At the LDA level, Sn3As2 [Pn-3m] shows a DOS near EF (about ±0.2 eV) of 0.338 states/eV per atom.